{"compound": "Ag2HgGeTe4", "space_group": "I-4", "system": "p-type conduction", "method": "r²SCAN + spin-orbit coupling", "remark": "The undoped crystal's own electrons and holes change the coefficient by 10 μV/K or more up to 10¹⁹ per cm³ at 300 K, up to 10¹⁹ at 600 K and up to 10²⁰ at 900 K, and the second set's often at heavier doping and lower temperature too. Those values, of which some even have their sign reversed, hang on the gap, and on giving electrons and holes the same relaxation time. r2SCAN usually makes a gap too narrow. HSE06 gives these bands a gap of 0.33 eV", "Seebeck coefficient at 600 K and a carrier concentration of 1e+18 cm⁻³ [μV/K]": -55, "Seebeck coefficient at 600 K and a carrier concentration of 1e+19 cm⁻³ [μV/K]": 86, "Seebeck coefficient at 600 K and a carrier concentration of 1e+20 cm⁻³ [μV/K]": 166, "Seebeck coefficient at 600 K and a carrier concentration of 1e+21 cm⁻³ [μV/K]": 64}
{"compound": "L12 TiPd3", "system": "at 600 K", "method": "r²SCAN", "cubic force at classical thermal amplitudes (% of harmonic)": 24, "percentage of the inverse lifetime of heat-carrying phonons due to four-phonon collisions": 16, "100 × κ_C/(κ_P + κ_C)": 7}
{"compound": "AgNiAlF6", "space_group": "P-31c", "method": "r²SCAN+U", "average self-force constant of Ag [N/m]": 53, "average self-force constant of Ni [N/m]": 245, "average self-force constant of Al [N/m]": 383, "average self-force constant of F [N/m]": 143}
{"compound": "NaPdPS4", "space_group": "I4/mcm", "method": "r²SCAN", "root mean square atomic displacement (Na, ∥ c, 298 K) [Å]": 0.250, "rms displacement of Na perpendicular to c at 298 K [Å]": 0.185, "root mean square atomic displacement (Pd, ∥ c, 298 K) [Å]": 0.084, "rms displacement of Pd perpendicular to c at 298 K [Å]": 0.139, "root mean square atomic displacement (P, ∥ c, 298 K) [Å]": 0.091, "rms displacement of P perpendicular to c at 298 K [Å]": 0.138}